Computed values

## amorphous multicomponent oxide with In, Ga and Zn cations in a mole ratio of 1:2:1, In atom (neighbours O at 2.06, 2.10, 2.12, 2.16, 2.40 and 2.64 Å; nearest metal Ga at 3.18 Å; 4.85 Å from the defect) at an O vacancy (charge +1; the missing O was bonded to 1 In, 1 Ga and 1 Zn; nearest metals Ga at 1.9 Å, Zn at 2.0 Å, In at 2.9 Å, Ga at 3.1 Å and Ga at 3.2 Å)
DFT-r2SCAN results
remark: a learned potential made the glass; this form is never the stable one in HSE06
Ns↑ − Ns↓ in the atom's PAW sphere: 0.002 electrons
p spin population ρp inside the atom's PAW sphere: 0.001 electrons
d spin density integrated over the atom's PAW sphere: 0.001 electrons

## low-density a-InGaZnO4 (ρ = 4.75 g/cm³), In atom (neighbours O at 2.06, 2.10 and 2.26 Å; nearest metal Zn at 2.76 Å; 2.35 Å from the defect) with the most spin in its sphere at an O vacancy holding one H (charge 0; as H on metal; the missing O was bonded to 2 In and 1 Zn; nearest metals Zn at 1.7 Å, In at 2.3 Å, In at 2.4 Å, Ga at 3.2 Å and Ga at 3.7 Å)
HSE06 on r2SCAN geometries results
remark: a learned potential made the glass; this form is never the stable one in HSE06
Ns↑ − Ns↓ in the atom's PAW sphere: 0.175 electrons
p spin population ρp inside the atom's PAW sphere: 0.069 electrons
d spin density integrated over the atom's PAW sphere: 0.012 electrons

## amorphous In-Ga-Zn oxide (In:Ga:Zn = 1:1:2), H atom (neighbours Zn at 1.67 Å (which has 4 O), In at 2.19 Å (5 O); nearest O at 2.17 and 2.40 Å) with the most spin in its sphere at interstitial H (charge 0; as H on metal; nearest metals Zn at 1.7 Å, In at 2.2 Å, Zn at 2.4 Å, Zn at 2.6 Å and Zn at 3.2 Å)
LAK on r2SCAN geometries results
remark: a learned potential made the glass; the structure isn't a minimum in HSE06; this form is never the stable one in HSE06
Ns↑ − Ns↓ in the atom's PAW sphere: 0.186 electrons

## amorphous multicomponent oxide with In, Ga and Zn cations in a mole ratio of 2:1:3, Zn atom (neighbours O at 1.91, 1.97, 1.97 and 2.07 Å; nearest metal Zn at 2.78 Å; 2.85 Å from the defect) at interstitial H (charge 0; as H on metal; nearest metals Zn at 1.7 Å, In at 2.0 Å, Zn at 2.8 Å, Zn at 2.9 Å and Zn at 3.0 Å)
HSE06 on r2SCAN geometries results
remark: a learned potential made the glass; the structure isn't a minimum in HSE06; this form is never the stable one in HSE06
Ns↑ − Ns↓ in the atom's PAW sphere: -0.001 electrons
p spin population ρp inside the atom's PAW sphere: -0.002 electrons
d spin density integrated over the atom's PAW sphere: 0.001 electrons